DFT results

[r2SCAN] Ge4Si [C2/m], (100) surface, 17.1 Å film, hydrogen-capped (remark: doubtful: the cell's symmetry or starting geometry may have kept it from a lower structure): ionization potential = 4.55 eV
[r2SCAN] TiP-type AsZr, P substituting for As (P_As) (site 1 of 2), 1 in 16: substitutional energy = -0.69 eV
[MS2] C2GeSi2Sn [P3m1], neutral Ge vacancy (V_Ge), 24-atom cell: DOS near E_F (about ±0.4 eV) = 0.185 states/eV per atom
[r2SCAN+D3(BJ)-ATM] GeLiSi [R3m], (11-20) surface, 5.8 Å film: DOS near E_F (about ±0.2 eV) = 0.237 states/eV per atom
[LDA] SnGe5Si2 [P3m1], B substituting for Si (site 2 of 2), 1 in 8: substitutional energy = 0.98 eV
[PBE] InAl2PAs2 [Imm2], (100) surface, 4.1 Å film: electron affinity (EA) = 3.64 eV
[PBEsol] Li2NbBiO6 (lithium niobium bismuth oxide) [R-3], (11-20) surface, 7.8 Å film: electron affinity (EA) = 6.04 eV
[PBEsol] rutile O2Ru, (001) surface, 7.7 Å film: DOS near E_F (about ±0.2 eV) = 0.488 states/eV per atom
[PBEsol] CuPt-ordered AsGa2Sb [R3m], (11-20) surface, 4.2 Å film: surface energy = 0.47 J/m²
[PET-MAD-S 1.6 (machine-learned potential)] TaRu2Al intermetallic [P4/mmm], Ag substituting for Ru (Ag_Ru), 1 in 16: substitutional energy = 2.40 eV
[PBEsol] RuNiSi2 (ruthenium nickel silicide), (110) slab, about 8 Å thick, with Ir for the outermost Ru: DOS near E_F (about ±0.2 eV) = 0.492 states/eV per atom
[PBEsol] Ag, (10-10) slab, about 7 Å thick, with Au for the outermost Ag: work function = 4.73 eV